Relaxed structures from a DFT study of gaseous BMe2(Me-amd); name: (N,N'-dimethylacetamidinato)dimethylborane

They can include metastable forms and fragments. An ion may have rearranged or come apart. Learned potentials proposed many of the starting structures.

The neutral form of BMe2(Me-amd) (1 B, 6 C, 15 H and 2 N atoms, singlet), relaxed in ωB97X-D3(BJ):
24
pbc="F F F"
B -0.151 0.116 0.997
C -1.402 -0.605 1.694
H -1.077 -1.286 2.5
H -2.003 -1.2 0.984
H -2.078 0.133 2.163
C 0.818 0.995 1.923
H 0.266 1.807 2.426
H 1.642 1.46 1.355
H 1.271 0.382 2.723
C 1.761 -1.744 0.004
N 0.651 -0.834 -0.04
C 0.188 -0.1 -1.037
C 0.388 -0.267 -2.511
N -0.534 0.816 -0.411
C -1.59 1.638 -0.936
H 2.643 -1.274 0.476
H 1.498 -2.635 0.595
H 2.05 -2.08 -1.004
H 1.224 -0.946 -2.723
H -0.522 -0.687 -2.967
H 0.589 0.705 -2.984
H -1.46 1.814 -2.016
H -2.582 1.177 -0.779
H -1.59 2.617 -0.432

The cation of BMe2(Me-amd) (1 B, 6 C, 15 H and 2 N atoms, charge +1, doublet), relaxed in ωB97X-D3(BJ):
24
pbc="F F F"
B -0.353 0.331 0.958
C -1.439 -0.53 1.721
H -1.059 -0.843 2.708
H -1.762 -1.437 1.185
H -2.338 0.076 1.924
C 0.232 1.67 1.566
H -0.579 2.392 1.759
H 0.98 2.172 0.931
H 0.701 1.477 2.545
C -1.617 1.125 -1.509
N -0.666 0.454 -0.675
C 0.351 -0.343 -0.991
C 0.856 -0.814 -2.308
N 0.813 -0.605 0.236
C 1.924 -1.413 0.639
H -2.627 0.804 -1.203
H -1.546 2.207 -1.306
H -1.458 0.926 -2.576
H 0.21 -0.47 -3.126
H 1.874 -0.431 -2.479
H 0.892 -1.913 -2.327
H 2.439 -1.872 -0.214
H 2.62 -0.777 1.212
H 1.553 -2.187 1.331

The anion of BMe2(Me-amd) (1 B, 6 C, 15 H and 2 N atoms, charge -1, doublet), relaxed in ωB97X-D3(BJ):
24
pbc="F F F"
B 0.796 0.333 0.346
C 0.29 1.557 1.302
H -0.81 1.67 1.292
H 0.724 2.527 0.986
H 0.596 1.406 2.356
C 2.414 0.153 0.35
H 2.929 1.068 -0.005
H 2.722 -0.681 -0.304
H 2.801 -0.056 1.368
C -0.375 1.466 -1.814
N 0.119 0.323 -1.098
C -0.771 -0.646 -0.601
C -1.492 -1.635 -1.477
N -0.033 -1.016 0.538
C -0.704 -1.44 1.735
H -1.099 2.08 -1.23
H 0.468 2.123 -2.095
H -0.884 1.172 -2.754
H -2.196 -2.249 -0.891
H -2.067 -1.123 -2.267
H -0.769 -2.325 -1.974
H 0.039 -1.657 2.523
H -1.413 -0.681 2.142
H -1.285 -2.369 1.572

The neutral form of BMe(Me-amd) (1 B, 5 C, 12 H and 2 N atoms, doublet), relaxed in ωB97X-D3(BJ):
20
pbc="F F F"
B 0.173 0.005 -1.012
C 0.587 -0.036 -2.522
H -0.273 0.217 -3.165
H 0.935 -1.035 -2.829
H 1.385 0.689 -2.748
C -0.335 -2.382 0.162
N -0.354 -0.966 -0.072
C -0.461 0.073 0.886
C -0.117 -0.058 2.331
N 0.095 1.044 -0.001
C -0.108 2.467 0.042
H 0.453 -2.684 0.876
H -1.303 -2.74 0.554
H -0.147 -2.903 -0.788
H 0.957 -0.302 2.471
H -0.32 0.883 2.865
H -0.712 -0.852 2.807
H 0.435 2.934 -0.793
H 0.286 2.898 0.978
H -1.174 2.749 -0.041

The cation of BMe(Me-amd) (1 B, 5 C, 12 H and 2 N atoms, charge +1, singlet), relaxed in ωB97X-D3(BJ):
20
pbc="F F F"
B 0.022 0.448 -1.026
C 0.049 1.135 -2.392
H 0.012 2.229 -2.224
H -0.815 0.872 -3.02
H 0.981 0.932 -2.941
C -2.448 -0.373 -0.016
N -1.02 -0.122 -0.113
C -0.018 -0.36 0.752
C -0.044 -0.978 2.09
N 1.022 0.1 0.033
C 2.435 0.198 0.353
H -2.925 0.001 -0.931
H -2.884 0.157 0.844
H -2.654 -1.449 0.07
H -1.024 -0.845 2.568
H 0.756 -0.572 2.723
H 0.136 -2.06 1.965
H 2.963 0.579 -0.53
H 2.849 -0.788 0.607
H 2.606 0.895 1.188

The anion of BMe(Me-amd) (1 B, 5 C, 12 H and 2 N atoms, charge -1, singlet), relaxed in ωB97X-D3(BJ):
20
pbc="F F F"
B -0.012 -0.76 0.459
C -0.058 -2.162 1.212
H -1.023 -2.674 1.032
H 0.046 -2.05 2.306
H 0.741 -2.842 0.869
C -2.034 0.739 1.152
N -0.718 0.484 0.653
C -0.26 0.93 -0.709
C 0.671 2.128 -0.557
N 0.55 -0.327 -0.762
C 1.45 -0.727 -1.782
H -2.836 0.42 0.45
H -2.195 1.818 1.348
H -2.186 0.207 2.111
H 0.1 3.032 -0.277
H 1.453 1.957 0.231
H 1.188 2.36 -1.508
H 1.844 -1.739 -1.575
H 0.954 -0.748 -2.776
H 2.325 -0.047 -1.877
